formula, space group, system, lab value, functional, remark, calculated direct band gap [eV]
KC (potassium carbide), Immm, "(100) surface, d_slab = 4.7 Å", -, GGA-PBEsol, -, 2.878
CdI2-type tin diselenide, -, "ultrathin sheet, 4-layer-thick film", "bulk SnSe2 (CdI2 type (C6), P-3m1): smallest direct gap = 1.62 eV (direct transition, optical absorption)", HSE06@PBE, -, 1.449
InGaSe2 (indium gallium selenide), P-3m1, "ultrathin sheet, 3-layer-thick film", -, HSE06 hybrid DFT, -, 1.683
Al5PAs3Sb, Imm2, "(010) surface, d_slab = 8.2 Å", -, HSEsol, -, 1.839
Cd3SSeTe, P3m1, "(11-20) surface, 6.6 Å film", -, HSE06 hybrid DFT, -, 2.319
LiBiCl4 (lithium bismuth chloride), C2/m, "ultrathin sheet, number of layers: 1", -, HSE06 hybrid DFT, -, 4.121
SnSiO4, P-421m, "(001) surface, d_slab = 11.9 Å", -, vdW-DF-cx, doubtful: the gap is so narrow that the bands may be crossed or inverted, 0.071
Janus SnSSe, P3m1, "sheet, 3 layers", -, DFT-LDA, -, 0.994